Computed values

At the r²SCAN+rVV10 level, NiPd3Sb12 (#148) shows a ρλ figure of merit along the worst transport axis of 20.3 ×10⁻¹⁶ Ω m².